Simulation summary

Within r²SCAN, chalcopyrite InCuS2 (#122) is found to have a maximum longitudinal piezoelectric modulus e of 0.29 C/m², a largest longitudinal piezoelectric charge coefficient of 3.7 pC/N, a maximum shear piezoelectric coefficient d of 8.4 pC/N, an unsigned hydrostatic piezo coefficient dh of 0.0 pC/N, a largest longitudinal open-circuit electric field per unit uniaxial stress of 33.9 mV m/N and a maximum thickness-mode electromechanical coupling coefficient k_t² of 0.6 %.
Within r²SCAN, Dy3WO6(BO3) (P63) is found to have a maximum longitudinal piezoelectric modulus e of 0.72 C/m², a largest longitudinal piezoelectric charge coefficient of 4.7 pC/N, a maximum shear piezoelectric coefficient d of 10.8 pC/N, an unsigned hydrostatic piezo coefficient dh of 2.4 pC/N, a largest longitudinal open-circuit electric field per unit uniaxial stress of 33.8 mV m/N and a maximum thickness-mode electromechanical coupling coefficient k_t² of 1.7 %.
Within r²SCAN, orthorhombic BaCl2O6 (#43) is found to have a maximum longitudinal piezoelectric modulus e of 0.15 C/m², a largest longitudinal piezoelectric charge coefficient of 5.7 pC/N, a maximum shear piezoelectric coefficient d of 17.8 pC/N, an unsigned hydrostatic piezo coefficient dh of 0.0 pC/N, a largest longitudinal open-circuit electric field per unit uniaxial stress of 96.3 mV m/N and a maximum thickness-mode electromechanical coupling coefficient k_t² of 0.7 %.
Lu(CH3ON)2(HCO2)3 (C2) was studied in r²SCAN, where its maximum longitudinal piezoelectric modulus e equals 0.25 C/m², its largest longitudinal piezoelectric charge coefficient equals 6.2 pC/N, its maximum shear piezoelectric coefficient d equals 9.4 pC/N, its unsigned hydrostatic piezo coefficient dh equals 4.5 pC/N, its largest longitudinal open-circuit electric field per unit uniaxial stress equals 126 mV m/N and its maximum TSM electromechanical coupling k² equals 2.2 %.
Ba2LuInSe5 (Cmc21) was studied in r²SCAN+rVV10 and r²SCAN, where its maximum longitudinal piezoelectric modulus e equals 0.21 C/m², its largest longitudinal piezoelectric charge coefficient equals 4.1 pC/N, its maximum shear piezoelectric coefficient d equals 6.4 pC/N, its unsigned hydrostatic piezo coefficient dh equals 4.0 pC/N, its largest longitudinal open-circuit electric field per unit uniaxial stress equals 35.5 mV m/N and its maximum thickness-mode electromechanical coupling coefficient k_t² equals 0.6 %.
Bi4V2O11 (Cm) was studied in r²SCAN, where its maximum longitudinal piezoelectric modulus e equals 2.96 C/m², its largest longitudinal piezoelectric charge coefficient equals 48.6 pC/N, its maximum shear piezoelectric coefficient d equals 43.0 pC/N, its unsigned hydrostatic piezo coefficient dh equals 48.9 pC/N, its largest longitudinal open-circuit electric field per unit uniaxial stress equals 119 mV m/N and its maximum thickness-mode electromechanical coupling coefficient k_t² equals 35.0 %.
rhombohedral ZnO (#160) was studied in r²SCAN, where its maximum longitudinal piezoelectric modulus e equals 1.17 C/m², its largest longitudinal piezoelectric charge coefficient equals 10.0 pC/N, its maximum shear piezoelectric coefficient d equals 15.2 pC/N, its unsigned hydrostatic piezo coefficient dh equals 0.0 pC/N, its largest longitudinal open-circuit electric field per unit uniaxial stress equals 98.1 mV m/N and its maximum thickness-mode electromechanical coupling coefficient k_t² equals 6.7 %.
Within r²SCAN, CsNbB2O6 (Pmn21) is found to have a maximum longitudinal piezoelectric modulus e of 0.50 C/m², a largest longitudinal piezoelectric charge coefficient of 6.0 pC/N, a maximum shear piezoelectric coefficient d of 13.9 pC/N, a largest longitudinal open-circuit electric field per unit uniaxial stress of 72.0 mV m/N, a thin-film piezo coefficient e31f (max.) of 0.84 C/m² and a maximum thin-film energy harvesting figure of merit of 7.4 GPa.